crystal	space group	system	method	result
rhombohedral AuMn2C	R-3m	(11-20)-oriented surface, 7.2 Å film	GGA-PBEsol	surface energy 2.19 J/m2
In2GeSTe2	I4mm	(110) surface, 5.9 Å film	HSE06	calculated band gap 0.00 eV